Computed values

Task: estimate the r²SCAN on HSE06 geometries result for an interstitial Ni atom (Ni_i) in wurtzite gallium nitride (charge +2, spin 1, about C3v symmetry, nucleus: Ga with 4 N at 1.94 to 1.99 Å, 3.79 Å from the atom with the most spin, mean of 3 alike).
Answer: ⁶⁹Ga nuclear quadrupole coupling eQV_zz/h 9.82 MHz and Voronoi atomic spin population ρ 0.002 electrons

Q: What does r²SCAN on HSE06 geometries give for a W-for-Ga substitution (WGa) in beta-gallium oxide [C2/m] (charge +2, spin 1/2, on the Ga site with 6 O at a mean 2.00 Å, about Cs symmetry, nucleus: Ga with 4 O at 1.82 to 1.91 Å, 3.51 Å from the atom with the most spin, mean of 2 alike)?
A: The ⁶⁹Ga nuclear quadrupole coupling eQV_zz/h is 24.6 MHz and the Voronoi atomic spin population ρ is 0.001 electrons.

Task: estimate the DD-PBE0 on HSE06 geometries result for the Li-Si pair (LiZn–SiGa) in IGZO (InGaZnO4) [P2/m] (Ga and Zn ordered in rows, charge +1, spin 1/2, about C1 symmetry, nucleus: Ga with 4 O at 1.84 to 1.87 Å, 2.66 Å from the atom with the most spin).
Answer: ⁶⁹Ga nuclear quadrupole coupling eQV_zz/h 8.57 MHz and Voronoi atomic spin population ρ -0.004 electrons